Calculated properties

Compound  Symmetry  Method  Result
BaMgBe₂(BO₃)₂F₂  P-3c1  r²SCAN  Bader partial charge averaged over Ba sites 1.71 e; Bader partial charge averaged over Mg sites 1.77 e; Bader partial charge averaged over Be sites 1.76 e; Bader partial charge averaged over B sites 2.42 e; Bader partial charge averaged over O sites -1.68 e; Bader partial charge averaged over F sites -0.89 e
Ca₂Ni₃Sn₅  Ibam  r²SCAN  Bader partial charge averaged over Ca sites 1.38 e; Bader partial charge averaged over Ni sites -0.57 e; Bader partial charge averaged over Sn sites -0.21 e
C₃₂H₂₆O₈  P-1  r²SCAN+rVV10  Bader partial charge averaged over C sites 0.22 e; Bader partial charge averaged over H sites 0.09 e; Bader partial charge averaged over O sites -1.19 e
V₅Si₃  P6₃/mcm  r²SCAN  Bader partial charge averaged over V sites 0.82 e; Bader partial charge averaged over Si sites -1.37 e
ErHP₄O₁₂  P2₁/c  r²SCAN  Bader partial charge averaged over Er sites 2.37 e; Bader partial charge averaged over H sites 0.67 e; Bader partial charge averaged over P sites 3.89 e; Bader partial charge averaged over O sites -1.55 e
C14H17BF2N4  P-1  r²SCAN+rVV10  Bader partial charge averaged over C sites 0.20 e; Bader partial charge averaged over H sites 0.05 e; Bader partial charge averaged over B sites 2.42 e; Bader partial charge averaged over N sites -1.11 e; Bader partial charge averaged over F sites -0.86 e
Ti₄SnC₂  R-3m  r²SCAN  Bader partial charge averaged over Ti sites 1.27 e; Bader partial charge averaged over Sn sites -0.86 e; Bader partial charge averaged over C sites -2.12 e
MnNiP2  Pmn21  r²SCAN  Bader partial charge averaged over Mn sites 0.76 e; Bader partial charge averaged over Ni sites 0.22 e; Bader partial charge averaged over P sites -0.49 e
Ba₆Sb₂PS  P2₁/c  r²SCAN+rVV10  Bader partial charge averaged over Ba sites 1.23 e; Bader partial charge averaged over Sb sites -1.98 e; Bader partial charge averaged over P sites -1.93 e; Bader partial charge averaged over S sites -1.52 e
La₂RhGe₆  P-3m1  r²SCAN  Bader partial charge averaged over La sites 1.46 e; Bader partial charge averaged over Rh sites -0.64 e; Bader partial charge averaged over Ge sites -0.38 e
SrBiO₃  C2/c  r²SCAN  Bader partial charge averaged over Sr sites 1.63 e; Bader partial charge averaged over Bi sites 2.24 e; Bader partial charge averaged over O sites -1.29 e
CuSeO₄  P2₁/m  r²SCAN  Bader partial charge averaged over Cu sites 1.33 e; Bader partial charge averaged over Se sites 2.96 e; Bader partial charge averaged over O sites -1.07 e
Ni6Cu5Ga  Immm  r²SCAN  Bader partial charge averaged over Ni sites -0.09 e; Bader partial charge averaged over Cu sites 0.02 e; Bader partial charge averaged over Ga sites 0.41 e
RbSnSeS₂  P-1  r²SCAN+rVV10  Bader partial charge averaged over Rb sites 0.84 e; Bader partial charge averaged over Sn sites 1.51 e; Bader partial charge averaged over Se sites -0.84 e; Bader partial charge averaged over S sites -0.75 e
CsHf₂Cl₉  P2/c  r²SCAN+rVV10  Bader partial charge averaged over Cs sites 0.89 e; Bader partial charge averaged over Hf sites 2.46 e; Bader partial charge averaged over Cl sites -0.65 e
K4Mg3Cl10  I4/mmm  r²SCAN+rVV10  Bader partial charge averaged over K sites 0.88 e; Bader partial charge averaged over Mg sites 1.74 e; Bader partial charge averaged over Cl sites -0.88 e
CaRh₂As₂  P4/nmm  r²SCAN  Bader partial charge averaged over Ca sites 1.43 e; Bader partial charge averaged over Rh sites -0.47 e; Bader partial charge averaged over As sites -0.24 e
La3Ni2Si3  Cmcm  r²SCAN  Bader partial charge averaged over La sites 1.45 e; Bader partial charge averaged over Ni sites -0.69 e; Bader partial charge averaged over Si sites -0.98 e
Mg₄Pt₂AgAu  R-3m  r²SCAN  Bader partial charge averaged over Mg sites 1.62 e; Bader partial charge averaged over Pt sites -2.05 e; Bader partial charge averaged over Ag sites -0.86 e; Bader partial charge averaged over Au sites -1.50 e
CoNi₂  P2₁/m  r²SCAN  Bader partial charge averaged over Co sites 0.13 e; Bader partial charge averaged over Ni sites -0.07 e
Si₂Te₃  P-31m  r²SCAN+rVV10  Bader partial charge averaged over Si sites 0.60 e; Bader partial charge averaged over Te sites -0.40 e
HfZrIr₄Zn₂  P4/mmm  r²SCAN  Bader partial charge averaged over Hf sites 1.84 e; Bader partial charge averaged over Zr sites 1.81 e; Bader partial charge averaged over Ir sites -1.16 e; Bader partial charge averaged over Zn sites 0.49 e
ThOSe  P4/nmm  r²SCAN  Bader partial charge averaged over Th sites 2.54 e; Bader partial charge averaged over O sites -1.37 e; Bader partial charge averaged over Se sites -1.17 e
Ba2MnInS5  Cmc21  r²SCAN+rVV10  Bader partial charge averaged over Ba sites 1.49 e; Bader partial charge averaged over Mn sites 1.24 e; Bader partial charge averaged over In sites 1.40 e; Bader partial charge averaged over S sites -1.12 e
Tm₂CdS₄ thiospinel  -  r²SCAN  Bader partial charge averaged over Tm sites 2.00 e; Bader partial charge averaged over Cd sites 1.02 e; Bader partial charge averaged over S sites -1.25 e
AlZr₄N₂S  P-6m2  r²SCAN  Bader partial charge averaged over Al sites -0.98 e; Bader partial charge averaged over Zr sites 1.60 e; Bader partial charge averaged over N sites -1.98 e; Bader partial charge averaged over S sites -1.47 e
CsYCrCl6  C2  r²SCAN+U+rVV10  Bader partial charge averaged over Cs sites 0.90 e; Bader partial charge averaged over Y sites 2.18 e; Bader partial charge averaged over Cr sites 1.39 e; Bader partial charge averaged over Cl sites -0.75 e
TlBiTe₂  R-3m  r²SCAN+rVV10  Bader partial charge averaged over Tl sites 0.45 e; Bader partial charge averaged over Bi sites 0.82 e; Bader partial charge averaged over Te sites -0.63 e
CaPt₅Sb₂  Immm  r²SCAN  Bader partial charge averaged over Ca sites 1.48 e; Bader partial charge averaged over Pt sites -0.58 e; Bader partial charge averaged over Sb sites 0.70 e
BaHf₂F₁₁  Ibam  r²SCAN  Bader partial charge averaged over Ba sites 1.79 e; Bader partial charge averaged over Hf sites 2.94 e; Bader partial charge averaged over F sites -0.70 e
Pt₂Ga₁₃  P-1  r²SCAN  Bader partial charge averaged over Pt sites -1.33 e; Bader partial charge averaged over Ga sites 0.20 e
Ag2FeO4  Fddd  r²SCAN+U  Bader partial charge averaged over Ag sites 1.09 e; Bader partial charge averaged over Fe sites 1.80 e; Bader partial charge averaged over O sites -0.99 e